Simulation summary

dielectric-dependent r²SCAN hybrid on r²SCAN geometries run on Si (Fd-3m), interstitial B at the perfect screw dislocation, Burgers vector 1/2⟨110⟩, line along ⟨110⟩, core structure: glide set, reconstructed with a double period, one defect per 15.4 Å of line (remark: the same calculation in r2SCAN missed its lab check) finished: binding energy to the dislocation (positive = attractive) for a mid-gap Fermi level, charge state -1 at the core and +1 in the bulk = 2.32 eV
HSE06 on r²SCAN geometries run on hexagonal CSi (P6₃mc), Ga substituting for Si at the 30° Si-core basal Shockley partial, 4H polytype, Burgers vector 1/3⟨1-100⟩, line along ⟨11-20⟩, glide plane (0001), core structure: glide set, with its core atoms paired along the line, one defect per 12.3 Å of line (remark: the same calculation in r2SCAN missed its lab check in Si) finished: E_b to the dislocation (q = -1, E_b > 0 attractive) = 0.32 eV
r²SCAN run on cubic AsGa (F-43m), As-site Ga at a perfect (undissociated) screw dislocation, Burgers vector 1/2⟨110⟩, line along ⟨110⟩, core structure: glide set, reconstructed with a double period, one defect per 16.0 Å of line (remark: this method missed its lab check in Si) finished: binding energy to the dislocation (positive = attractive) for a mid-gap Fermi level, charge state 0 at the core and -1 in the bulk = 1.32 eV, E_b to the dislocation (q = 0, E_b > 0 attractive) = 1.59 eV, E_b to the dislocation (q = -1, E_b > 0 attractive) = 1.32 eV, E_b to the dislocation (q = -2, E_b > 0 attractive) = 1.13 eV